Calculated properties

formula; system; theory; remark; desorption energy of the etch product [eV]
(100) crystal plane of beta-phase ZrF4, as a surface; reaction Zr(OH)4* → Zr vacancy + Zr(OH)4(g) at a top Zr atom (originally bonded to 6 F), periodic surface cell, 1.54 nm² in area; ωB97M-V//r²SCAN+rVV10; not checked against measurements; 4.36
(01-12) surface of α-AlF3 at its hexacoordinate site; reaction Al(NMe2)2* + F* → Al vacancy + AlF(NMe2)2(g) at a top Al atom (originally bonded to 6 F), periodic surface cell, 1.92 nm² in area; HSE06-D3(BJ)//r²SCAN+rVV10; "not checked against measurements; a state may be metastable"; 4.72